DFT results

When Al5P2AsSb2 (R3m, rhombohedral) is calculated with hybrid DFT (HSE06), the theoretical bandgap is 1.0 eV.
When the calcium vanadium manganese oxide Ca2VMnO7 (Cm, monoclinic) is calculated with hybrid DFT (HSE06), the a-axis length is 7.183 Å, the b-axis length is 9.307 Å and the cell length c is 4.909 Å.
We ran hybrid DFT (HSE06) on a (10-10)-oriented surface of intermetallic BaRh2Zn (R-3m, rhombohedral) (7.7 Å slab) and found that its theoretical bandgap is 0.0 eV.
We ran hybrid DFT (HSE06) on a (110)-oriented surface of calcium titanium tungsten oxide CaTi2WO8 (C2/m, monoclinic) (14.1 Å slab) and found that its VBM depth below vacuum is 8.8 eV.
When intermetallic Ti3In2 (R-3m, rhombohedral) is calculated with DFT (r2SCAN), the DOS within ~0.2 eV of EF is 0.687 states/eV per atom, the spin polarisation of the electronic states near the Fermi level is -31.16 % and the largest on-site spin moment is 0.872 μB.
When a neutral Sc vacancy defect (site 4 of 4) in ordered Sc0.625In0.375N (Fmm2, orthorhombic) (supercell of 32 atoms) is calculated with DFT (LDA), the total spin moment per cell is 1.013 μB and the largest on-site spin moment is 0.108 μB.
We ran SOGGA11 on a neutral Fe vacancy defect (next to 3 Fe, 1 Mn and 8 Ni) in intermetallic Mn2Fe3Ni5 (P2/m, monoclinic) (relative to the pure elements, supercell of 30 atoms) (remark: doubtful: it includes the strain energy of another functional's geometry) and found that its E_form is 0.3 eV.
We ran hybrid DFT (HSE06) on Ti substituting for Zr in Hf4ZrC4N (R3m) (1 in 4) and found that its ΔE_sub is 0.5 eV.